DFT results

We ran r²SCAN on substitutional Rh on the W site in amorphous W39Si23N38 (mean over sites) (remark: a learned potential made the glass) and found that its electrons lost by Rh according to Bader charge analysis is -0.34 e, its Bader volume of Rh is 17.1 Å3, its μ(Rh) is 0.0 μB and its NN distance around Rh is 2.09 Å.
When an iron interstitial in FeSi-type RuSi (space group P213, No. 198) (with the pure elements as reservoirs) is calculated with rev-vdW-DF2 with HSE06 band edges (remark: an unsure finite-size correction; a lower state may be missing; not checked against measurements), the formation energy (E_F = E_g/2) is 3.76 eV and the most stable charge state with the Fermi level at midgap is 0.00 e.
When the gas-phase dissociative ionization e⁻ + CF2=CFCH=CH2 → CH2CHCFCF + F⁺ + 2 e⁻ (parent molecule: 1,1,2-trifluoro-1,3-butadiene) is calculated with ωB97M-V//ωB97X-D3(BJ), the E_th (thermochemical, 0 K) is 22.99 eV.
When a-In2O3 with interstitial H (180-atom sample no. 2) is calculated with HSE (remark: a learned potential made the glass; the activation energy is too high, to judge by measurements), the long-range migration enthalpy E_m from the ground-state site, q = +1 is 1.36 eV.